{"compound": "In3S4Ta", "space_group": "I-43m, No. 217", "method": "HSE06 hybrid DFT", "computed band-gap energy [eV]": 2.56}
{"compound": "Ge3NbTi4", "space_group": "P-31m, No. 162", "method": "r2SCAN meta-GGA", "computed band-gap energy [eV]": 0.00}